Simulation summary

Si (110) with a CaSi overlayer was studied in r2SCAN, where its specific interfacial energy equals 0.56 J/m^2. GaN (10-10) with a MgIn overlayer was studied in r2SCAN, where its specific interfacial energy equals 0.67 J/m^2.